Computed values

Q: What does Stillinger-Weber (force field) give for trigonal HgZnSeTe [P3m1, #156] (+3% isotropic strain within the (001) plane)?
A: The cell volume per atom is 28.7 Å3/atom.

Task: estimate the MS1 result for tetragonal Li2KRbSe2 [P4mm, #99] (+1.5% isotropic strain within the (110) plane).
Answer: cell volume per atom 26.6 Å3/atom

Q: What does r2SCAN meta-GGA give for hexagonal InBr2I [P63/mmc, #194]?
A: The cell volume per atom is 47.8 Å3/atom.

Q: What does EAM (force field) give for Pd5PtAg2 [Immm]?
A: The cell volume per atom is 15.1 Å3/atom.